DFT results

Crystal; Symmetry; Theory; Remark; Energy barrier for dissociating gaseous H₂S on the surface (r²SCAN) [eV]
Pd₅AlGe (101); P4/mmm, #123; DFT-r2SCAN; on (101), with the saddle 0.56 eV below the gas; 0.00
TmNiIn₄ (112); Cmcm, #63; DFT-r2SCAN; on (112), with the saddle 0.67 eV below the gas; 0.00